Simulation summary

Formula	Case	Theory	Remark	Result
substrate-free Hf0.5Zr0.5O2 film 5 cation layers thick, cut parallel to the (101) plane of the tetragonal P42/nmc crystal	hkl for a 3.6 × 3.6 × 5.2 Å cell, Hf/Zr planes alternating, 2 × (O → NH) per face per 45 Å²	r2SCAN+rVV10	not checked against measurements; sensitive to the arrangement of H	average cation–NH bond length for NH coordinated to 3 cations on the higher-vacuum-level face 2.33 Å; average net Bader charge of NH with 3 cation neighbors at the higher-vacuum-level surface -1.24 e; average bond length of 3-fold coordinated O at the surface with the higher vacuum level 2.20 Å; mean Bader charge qB of oxygen with 3 cation neighbours at the face where the vacuum level is higher -1.35 e; average bond length of 4-fold coordinated O at the surface with the higher vacuum level 2.21 Å; mean Bader charge qB of oxygen with 4 cation neighbours at the face where the vacuum level is higher -1.34 e
free-standing θ-Al2O3(100) slab (C2/m) with 6 cation layers	indexed on a 11.8 × 2.9 × 5.6 Å cell, 2×1 cell, with 2 × (O replaced by NH) on each face per 33 Å² cell	r2SCAN+rVV10	not checked against measurements	average M–NH bond length for surface NH coordinated to 3 cations 1.95 Å; avg. NH Bader charge (at the surface, bound to 3 cations) -1.58 e; average surface M–O_3c bond length 1.85 Å; average Bader charge of surface O_3c -1.68 e
polar o-phase (Pca21) ZrO2 (101) film with 8 layers of metal ions and vacuum on both sides	polar along c, each face carrying 1 NH in place of 1 O per 37 Å²	r2SCAN+rVV10	not checked against measurements; it may have no barrier to the lower form; only metastable	average M–NH distance for NH bridging 3 metal centers on the P+ side 2.27 Å; mean Bader charge of μ_3-NH on the face at the positive end of the polarization -1.20 e; ⟨M–O⟩ bond length of 2-coordinated O at the positive polar (P⁺) termination 2.01 Å; ⟨q_Bader⟩ of O_2c at the positive polar surface -1.26 e; ⟨M–O⟩ bond length of 3-coordinated O at the positive polar (P⁺) termination 2.13 Å; ⟨q_Bader⟩ of O_3c at the positive polar surface -1.33 e
substrate-free HfO2 film 8 cation layers thick, cut parallel to the (112) plane of the tetragonal P42/nmc crystal	indices for (a, b, c) = (3.6, 3.6, 5.2) Å, substitutional NH on O sites, 3 per 36 Å² on each side	r2SCAN+rVV10	not checked against measurements	average M–NH bond length for surface NH coordinated to 3 cations 2.26 Å; avg. NH Bader charge (at the surface, bound to 3 cations) -1.23 e; average M–NH2 bond length for surface NH2 coordinated to 2 cations 2.38 Å; avg. NH2 Bader charge (at the surface, bound to 2 cations) -0.67 e; average surface M–O_3c bond length 2.12 Å; average Bader charge of surface O_3c -1.33 e
unsupported w-AlN(0001) film (P6_3mc, 6 cation layers)	2×2 slab, F⁻ on the positive side and H⁺ on the negative side, each at a coverage of 4 per 33 Å²	r2SCAN+rVV10	not checked against measurements	mean bond length ⟨d⟩ between NH and its 3 cation neighbours on the face with negative bound charge 1.90 Å; average net Bader charge of 3-fold cation-coordinated NH at the negative polar surface -1.72 e